formula, system, theory, remark, Hf 4f7/2 CLS relative to the substrate component [eV], "Hf 4f7/2 XPS shift due to initial-state effects, measured from the substrate's own peak [eV]", final-state component of the Hf 4f7/2 CLS (referenced to the substrate line) [eV]
clean monoclinic HfO2(001) slab, "surface Hf atom (bonded to 5 O, and to N of the adsorbate; 0.9 Å below the adsorbate-free surface's top heavy atom) beside intact adsorbed N2, adsorption density 0.95 nm⁻²", r²SCAN ΔSCF on r²SCAN+rVV10 geometries, "its lab check passed, but had no case like this; the surface is metastable, as it has a lower form; less sure for a transition metal in a compound", 0.12, -0.06, 0.18